First-principles data

Compound & Space group & Method & D(E) averaged from about 0.2 eV below to about 0.2 eV above E$_F$ [states/eV per atom] & Average Fermi velocity [10⁵ m/s] \\
\hline
MgHf$_2$Ti & P4/mmm & PBEsol & 0.919 & 2.772 \\
MgAgCu$_2$ & I$\bar{4}$m2 & LDA & 0.300 & 11.36 \\